1. Fm-3m Au(111) on I-43d Bi4Si3O12(100), fit 3: r2SCAN+rVV10 (remark: this method failed a lab check: work of separation) work of separation 0.462 J/m²
2. cubic Yb(110) on a tetragonal HgCdTe2(100) [zincblende (110)] substrate: r2SCAN+rVV10 with HSE06 band edges (remark: this method failed a lab check: a barrier's change between two metals on one substrate) electron barrier -0.547 eV, hole barrier 0.980 eV
3. tetragonal MoSi2(110)/tetragonal La2O2Te(103) interface, fit 4: r2SCAN+rVV10 (remark: this method failed a lab check: work of separation) work of separation 1.27 J/m²
4. Pmmn Cu3Sn(100) on Pnma SrCaGe(001): r2SCAN+rVV10 shortest distance across 2.48 Å, interface dipole 2.44 eV
5. cubic NiAl(111)/cubic GaP(111)B interface, fit 3: r2SCAN+rVV10 shortest distance across 2.16 Å, interface dipole 0.00335 eV
6. Fm-3m SnTe(100) on R3m GeTe(11-20): r2SCAN+rVV10 work of separation 0.516 J/m², shortest distance across 2.97 Å, interface dipole -0.335 eV
7. tetragonal PtS(110) on top of orthorhombic CsO(011): r2SCAN+rVV10 with HSE06 band edges valence offset (film less substrate) 0.165 eV, conduction offset (film less substrate) -1.50 eV
8. rhombohedral SbI3(0001) on top of hexagonal MoTe2(0001), fit 2: r2SCAN+rVV10 with HSE06 band edges valence offset (film less substrate) -1.12 eV, conduction offset (film less substrate) -0.136 eV
9. junction between In0.5625Ga0.4375As0.25P0.75 and AlGaAs (18.75% Al), coherently strained to (001)-oriented GaAs: HSE06 with spin–orbit coupling electron barrier from the first layer into the second 0.158 eV, hole barrier from the first layer into the second -0.149 eV, computed first layer's gap 1.52 eV, computed second layer's gap 1.53 eV
10. monoclinic Cu2SiS3(010)/cubic LiI(110) interface: r2SCAN+rVV10 work of separation 0.362 J/m², shortest distance across 2.39 Å, interface dipole 1.12 eV
11. cubic CoSi2(110)/tetragonal HgCdTe2(112) [zincblende (110)] interface: r2SCAN+rVV10 (remark: this method failed a lab check: work of separation) work of separation 1.18 J/m²
12. I4/mcm CsN3(110) on R-3c Al2O3(0001): r2SCAN+rVV10 work of separation 0.895 J/m², shortest distance across 1.89 Å, interface dipole -2.05 eV
13. fcc Cu(100)/rhombohedral RbTmO2(10-14) interface, fit 3: r2SCAN+rVV10 shortest distance across 2.01 Å, interface dipole 2.88 eV
14. orthorhombic TiGe2(111) on a tetragonal ZnCN2(110) substrate: r2SCAN+rVV10 with HSE06 band edges (remark: this method failed a lab check: a barrier's change between two metals on one substrate) electron barrier 2.63 eV, hole barrier 2.29 eV
15. Fm-3m Rh2P(111) on P63/mmc Sc2O2S(0001): r2SCAN+rVV10 with HSE06 band edges (remark: this method failed a lab check: a barrier's change between two metals on one substrate) electron barrier 1.70 eV, hole barrier 1.54 eV
16. Ni3ZnSi2 (P1): r²SCAN energy of formation -0.4 eV/atom
17. orthorhombic Bi2GeO5(100) on top of orthorhombic MgGeN2(010): r2SCAN+rVV10 with HSE06 band edges valence offset (film less substrate) -0.598 eV, conduction offset (film less substrate) -1.23 eV
18. Pnma NiSi(111) on Fm-3m SnF3(100): r2SCAN+rVV10 with HSE06 band edges (remark: this method failed a lab check: a barrier's change between two metals on one substrate) electron barrier 1.56 eV, hole barrier 2.41 eV
19. Pnma NiSi(011) on Immm Nb3B4(001): r2SCAN+rVV10 work of separation 4.40 J/m², shortest distance across 2.19 Å, contact potential 0.810 eV
20. P63/mmc La(0001) on R-3 NiTiO3(0001): r2SCAN+rVV10 (remark: this method failed a lab check: work of separation) work of separation 2.66 J/m²
21. NaCl-type TbN(100) on top of tetragonal SnO2(100): r2SCAN+rVV10 with HSE06 band edges (remark: 4f levels left out) valence offset (film less substrate) 3.55 eV, conduction offset (film less substrate) 1.43 eV
22. Mo0.25W0.75Te2 on HfNBr: r2SCAN+rVV10 with HSE06 band edges electron barrier from the lower sheet into the upper 0.481 eV
23. tetragonal BaTiO3(210) on top of rhombohedral RbHoSe2(10-14): r2SCAN+rVV10 with HSE06 band edges (remark: 4f levels left out) valence offset (film less substrate) -1.66 eV, conduction offset (film less substrate) -0.941 eV
24. CoSi2(111)/1L MoTe2: r2SCAN+rVV10 with HSE06 band edges (remark: this method failed a lab check: a barrier's change between two contacts, against spectra) electron barrier 1.13 eV, hole barrier 0.246 eV
25. tetragonal InGaP2(112) [zincblende (110)]/cubic Si(110) interface, fit 2: r2SCAN+rVV10 work of separation 2.67 J/m², shortest distance across 2.26 Å, interface dipole -0.269 eV
26. Gd3Si5 on Si(110), with segregated In: r²SCAN interface energy 1.08 J/m²
27. cubic ZnSe(110)/cubic SrF2(110) interface: r2SCAN+rVV10 work of separation 0.700 J/m², shortest distance across 2.06 Å, interface dipole 1.91 eV
28. SnZr/amorphous SiO2: r²SCAN (remark: a learned potential made the glass) effective work function 4.21 eV, work function of the parted electrode 4.20 eV, unrelaxed work of separation 0.455 J/m²
29. α-Ga(111)/γ-KNO3(11-20) interface, fit 2: r2SCAN+rVV10 shortest distance across 2.10 Å, interface dipole 1.27 eV
30. cubic AlAs(110) on top of cubic Ba2MgWO6(100), fit 3: r2SCAN+rVV10 with HSE06 band edges valence offset (film less substrate) 3.22 eV, conduction offset (film less substrate) 0.915 eV
31. cubic HfC(100)/cubic FeNi3(100) interface: r2SCAN+rVV10 work of separation 3.16 J/m², shortest distance across 2.08 Å, contact potential -0.912 eV
32. tetragonal CsAuCl3(112) on top of rhombohedral Sb2Te2Se(0001): r2SCAN+rVV10 with HSE06 band edges valence offset (film less substrate) -0.921 eV, conduction offset (film less substrate) -0.288 eV